DFT results

Formula, System, Functional, Remark, Result
α-cristobalite SiO2(101) with 4.9 single silanols per nm², "reaction O-WF5* + H2O → O-WF4(OH)* + HF (co-reactant's ligand exchange; following O-H* + WF6 → O-WF5* + HF; the grafted W is bonded to one O of the surface), 1.63 nm² cell", rev-vdW-DF2//r2SCAN+rVV10, not checked against measurements, "adsorption energy before reaction (negative if bound) -0.69 eV; reaction energy (from the separated reactants to the separated products) 0.08 eV; reaction energy (from the separated reactants to the separated products, at the best site found) -0.04 eV; reaction energy (from the separated reactants to the adsorbed products, before desorption) 0.17 eV; desorption energy of the gaseous product -0.10 eV"
otherwise H-terminated Si(001)-(2×1), "reaction Si3H8(g) → SiH(SiH3)2* + H* (dissociative adsorption) at neighbouring atoms of two dimers in one row (bare Si and bare Si), surface supercell of 2.36 nm²", RPBE//r2SCAN+rVV10, not checked against measurements, adsorption energy before reaction (negative if bound) 0.22 eV; reaction energy (from the separated reactants to the product) -1.94 eV